DFT results

| Compound | Symmetry | System | Theory | τ<sub>e</sub> at 2 eV (G₀W₀, PBEsol starting point) [fs] | PBEsol+G₀W₀ inelastic mean free path (IMFP) of 2 eV electrons [nm] | Hole lifetime at 2 eV (G0W0 on PBEsol) [fs] | Hole inelastic mean free path at 2 eV (G0W0 on top of PBEsol) [nm] | PBEsol+G₀W₀ inelastic mean free path (IMFP) of 5 eV electrons [nm] |
|---|---|---|---|---|---|---|---|---|
| Mg<sub>2</sub>Pt<sub>2</sub>Ga | No. 71 | start: PBEsol | G0W0 from PBEsol | 7.1 | 5.9 | 12.0 | 5.0 | 2.2 |